An F atom (bonded to C; one of 6 alike) of intact adsorbed hexafluoroacetylacetone (enol) on a-InGaZnO4 (6.9 OH/nm²) (surface coverage 0.86 nm⁻²) was studied in HSE06 ΔSCF on r2SCAN+rVV10 geometries (remark: not checked against measurements; one small patch, and a learned potential made the glass; the surface is metastable, as it has a lower form; at best metastable, as a reacted form is lower; a bond of the surface opens), where its F 1s chemical shift relative to F bonded to C in gas-phase Hhfac, mean over 6 alike atoms equals -1.32 eV.
The reaction Sb(CH3)3(g) → Sb(CH3)2* + CH3* (dissociative adsorption) at neighbouring atoms of two dimers in one row (bare Si and bare Si) on otherwise H-covered Si(001)-2×1 (2.36 nm² cell) was studied in ωB97M-V//r2SCAN+rVV10 (remark: r2SCAN+rVV10 missed its lab check on barriers), where its E_a (relative to the adsorbed state) equals 1.68 eV, its E_TS relative to separated reactants equals -0.08 eV and its ΔE‡_rev equals 3.33 eV.
The removal of one surface atom as NbF3(g) on initially bare Nb(110), after adsorbing 3.3 F per nm² (0.92 nm² cell) was studied in RPBE//r2SCAN+rVV10 (remark: not checked against measurements; an upper bound), where its lowest-energy removal cost among the sites examined, any ligands taken off the surface equals 5.57 eV.
Within DD-PBE0 on HSE06 geometries, F on O's site next to Hf on Si's site in alpha-quartz SiO2 (space group P3221) (charge 0, spin 1/2, about C1 symmetry, nucleus: O with 1 Si at 1.60 Å and 1 Hf at 1.91 Å, 4.58 Å from the atom with the most spin) (remark: this charge is never the stable one) is found to have an isotropic hyperfine interaction with the oxygen-17 nucleus of -16.0 MHz, an electron–nuclear dipolar coupling constant T for ¹⁷O (A∥ = A_iso + 2T) of -2.96 MHz, a nuclear quadrupole coupling constant of ¹⁷O of -3.04 MHz and a spin-up minus spin-down electron count in the atom's Voronoi cell of 0.016 electrons.
Within HSE06 hybrid DFT, a pair made of an Al atom occupying a Si lattice site and an Al atom occupying a Si lattice site (Al_{Si}–Al_{Si}) in zircon-type ZrSiO4 (charge -1, spin 1/2, about Cs symmetry, nucleus: Zr with 8 O at 2.11 to 2.34 Å, 2.34 Å from the atom with the most spin) (remark: this charge is never the stable one) is found to have an e²qQ/h (⁹¹Zr) of -21.3 MHz, a quadrupole asymmetry parameter of 0.04, a spin-up minus spin-down electron count in the atom's Voronoi cell of -0.011 electrons, a site-projected net spin of s character (PAW sphere) of -0.001 electrons, an integrated p spin density inside the atomic PAW sphere of -0.001 electrons and a d contribution to the site's PAW-sphere spin magnetisation of -0.007 electrons.
aqueous-phase Si–F hydrolysis of Si(OH)3-F by H2O (associative reaction in pure water with 4 more waters included explicitly) was studied in LC-ωPBE-D3(BJ)/SMD//B3LYP-D4 (remark: this method missed its lab check), where its ΔG_RC relative to isolated reactants (T = 25 °C) equals 11.9 kJ mol⁻¹, its first transition-state free energy referenced to the reactants at infinite separation (silicon–oxygen bond formation, 25 °C) equals 45.7 kJ mol⁻¹, its Gibbs free energy of the first intermediate (adduct) relative to the separated reactants at 25 °C equals 31.9 kJ mol⁻¹, its Gibbs free energy change from the separated reactants to the second intermediate, an adduct, at 25 °C equals 46.5 kJ mol⁻¹, its G_rel of the 3rd TS (Si-F bond-breaking step, T = 25 °C, zero at isolated reactants) equals 72.4 kJ mol⁻¹ and its ΔG_PC relative to isolated reactants (T = 25 °C) equals 28.4 kJ mol⁻¹.
Within r2SCAN+rVV10, the reaction F(g) → F(surface) on initially bare 4H-SiC(11-20), after adsorbing 22.4 F per nm² (1.07 nm² cell) (remark: this method missed its lab check on metals; a rebuilt layer, which a real surface needn't reach) is found to have a mean energy of reaction for building up this coverage from zero of -5.08 eV.
Within B3LYP-D4/C-PCM, the intermediate in the aqueous cleavage of the Si-O bond of Si(OH)-O at a corner of the cage Si4O6, whose other corners bear H (a cluster model of SiO2) by water (helped by H3PO4) (3 further explicit waters, etchant at 1 mol/L, associative path; at this point: adduct) is found to have an internuclear distance of the scissile Si–O bond to the leaving group of 1.697 Å.
Within r2SCAN+rVV10, a free-standing (001) slab of polar orthorhombic (Pca21) Hf0.5Zr0.5O2 with 7 cation layers (bulk polarization along c, layer-by-layer Hf/Zr ordering, no adsorbates, face labels follow the as-cut polarization) (remark: not checked against measurements; the film left that phase as it relaxed, and what it became depends on the search) is found to have an effective coordination number (ECoN) of cation layer 2 from the positive polar face of 6.3 and an effective coordination number (ECoN) of cation layer 3 from the positive polar face of 6.6.
Within RPBE on rescaled r2SCAN geometries, C at a vacancy trap on the Si sublattice of RhSi (space group Pnma, No. 62) (remark: not checked against measurements) is found to have a log₁₀ c_v for 50% C trapping at 100 °C (c_v in vacancies per host atom) of -26.1, a log₁₀ c_v for 50% C trapping at 400 °C (c_v in vacancies per host atom) of -14.7 and a log₁₀ c_v for 50% C trapping at 800 °C (c_v in vacancies per host atom) of -9.5.
Within HSE06 ΔSCF on r2SCAN geometries, an O atom (neighbours Ga at 1.86 Å (which has 4 O), Ga at 1.89 Å (4 O), Ga at 1.98 Å (3 O); 3.29 Å from the defect) at an O vacancy (charge 0; the missing O was bonded to 2 In, 1 Ga and 1 Zn; nearest metals In at 1.7 Å, Ga at 1.8 Å, In at 2.7 Å, Zn at 2.7 Å and Ga at 3.6 Å) in amorphous mixed oxide of indium, gallium and zinc in the atomic proportions 3:1:2 (remark: not checked against measurements; a learned potential made the glass) is found to have a core-electron binding energy shift ΔCEBE of O 1s from the O mean in the defect-free film of 0.74 eV.
the gas-phase ion-pair formation e⁻ + Ti(MeCp)H3 → Ti(MeCp)H2⁺ (rearranged) + H⁻ + e⁻ was studied in ωB97M-V//ωB97X-D3(BJ) (remark: not checked against measurements; unsure, as CCSD(T) disagrees), where its E_th (thermochemical, 0 K) equals 7.86 eV.
Within GGA-PBEsol, Cl diffusion along the Σ3 (111)[1-10] symmetric tilt grain boundary in fcc Ir (remark: the same calculation in r2SCAN missed its lab check) is found to have a relative energy of substitutional Cl, referenced to the most stable Cl state there of 0.22 eV and a ΔE(Cl_Ir–V_Ir) vs. the lowest-energy Cl configuration there of 0.00 eV.
diffusion of the interstitial N along the coincidence interface of tetragonal MoSi2(110) with Ti(0001) (surface cell ratio 4:9, misorientation 0.1°, Ti strain ε1 = 2.8%, ε2 = 2.5%) was studied in r2SCAN meta-GGA (remark: this method missed its lab check; an idealized interface; the defect probably lies lower away from the interface), where its defect segregation energy, E_seg, from the MoSi2 bulk to the boundary (negative for attraction) equals -5.73 eV.
Within r2SCAN meta-GGA, a Fe atom occupying an Al lattice site (Fe_{Al}) in Ga3AlP4 (space group P-43m, No. 215) (chemically ordered alloy) is found to have a shortest Fe–P bond length, q = 0 of 2.34 Å, an off-center displacement of Fe (charge state 0) of 0.00 Å, a shortest Fe–P bond length, q = -1 of 2.32 Å, an off-center displacement of Fe (charge state -1) of 0.00 Å, a shortest Fe–P bond length, q = -2 of 2.27 Å and an off-center displacement of Fe (charge state -2) of 0.01 Å.
The ligand transfer F* + CH3COCl → Cl* + CH3COF, which hands Cl to a top Al atom (originally bonded to 3 O and 3 F) on fluorinated α-Al2O3(0001), with 15.3 F per nm² (1.37 nm² cell) was studied in RPBE//r2SCAN+rVV10 (remark: r2SCAN+rVV10 missed its lab check on barriers; a higher saddle may lie on the way; a surface atom is also pulled from its site; the products lie above the transition state; the saddle covers only part of the step), where its activation energy E_a, referenced to the adsorbed state equals 1.76 eV and its transition state energy with respect to the separated reactants equals 1.90 eV.